Within LAK, AlPd₅I₂ in I4/mmm (r2SCAN-relaxed structure) (remark: without dispersion, so weakly bound layers or chains may lie too far apart) is found to have an a-axis ρ₀λ figure of merit in the constant-mean-free-path approximation of 30.4 ×10⁻¹⁶ Ω m², a ρ₀λ product along c (constant mean free path approximation) of 223 ×10⁻¹⁶ Ω m² and a ratio λ/⟨σ⟩ of mean free path to direction-averaged conductivity (constant λ) of 42.7 ×10⁻¹⁶ Ω m². TlMg₂ in P6̄2m (r2SCAN-relaxed structure) was studied in PBEsol, where its a-axis ρ₀λ figure of merit in the constant-mean-free-path approximation equals 16.7 ×10⁻¹⁶ Ω m², its ρ₀λ product along c (constant mean free path approximation) equals 11.3 ×10⁻¹⁶ Ω m² and its ratio λ/⟨σ⟩ of mean free path to direction-averaged conductivity (constant λ) equals 14.4 ×10⁻¹⁶ Ω m². Within r2SCAN, Ca3Ni4Ga4 in I-43m (r2SCAN structure) is found to have a ρ₀λ product (constant mean free path approximation) of 23.0 ×10⁻¹⁶ Ω m². Cd₅Au₃ in I4/mcm (r2SCAN-relaxed structure) was studied in HSE06, where its a-axis ρ₀λ figure of merit in the constant-mean-free-path approximation equals 24.8 ×10⁻¹⁶ Ω m², its ρ₀λ product along c (constant mean free path approximation) equals 22.1 ×10⁻¹⁶ Ω m² and its ratio λ/⟨σ⟩ of mean free path to direction-averaged conductivity (constant λ) equals 23.8 ×10⁻¹⁶ Ω m². Within PBEsol, B2 GaRu in Pm3̄m (r2SCAN-relaxed structure) is found to have a ρ₀λ product (constant mean free path approximation) of 5.72 ×10⁻¹⁶ Ω m². WYC₂ in Pnma (r2SCAN-optimized geometry with lattice parameters b < a < c) was studied in HSE06, where its a-axis ρ₀λ figure of merit in the constant-mean-free-path approximation equals 35.4 ×10⁻¹⁶ Ω m², its b-axis ρ₀λ figure of merit in the constant-mean-free-path approximation equals 17.7 ×10⁻¹⁶ Ω m², its ρ₀λ product along c (constant mean free path approximation) equals 20.9 ×10⁻¹⁶ Ω m² and its ratio λ/⟨σ⟩ of mean free path to direction-averaged conductivity (constant λ) equals 22.6 ×10⁻¹⁶ Ω m². Within PBEsol, Be₂Nb₃ in P4/mbm (r2SCAN-relaxed structure) is found to have an a-axis ρ₀λ figure of merit in the constant-mean-free-path approximation of 10.8 ×10⁻¹⁶ Ω m², a ρ₀λ product along c (constant mean free path approximation) of 7.49 ×10⁻¹⁶ Ω m² and a ratio λ/⟨σ⟩ of mean free path to direction-averaged conductivity (constant λ) of 9.40 ×10⁻¹⁶ Ω m². Ni₄HfP₂ in P4₂/mnm (r2SCAN-relaxed structure) was studied in PBEsol, where its a-axis ρ₀λ figure of merit in the constant-mean-free-path approximation equals 12.4 ×10⁻¹⁶ Ω m², its ρ₀λ product along c (constant mean free path approximation) equals 11.1 ×10⁻¹⁶ Ω m² and its ratio λ/⟨σ⟩ of mean free path to direction-averaged conductivity (constant λ) equals 12.0 ×10⁻¹⁶ Ω m².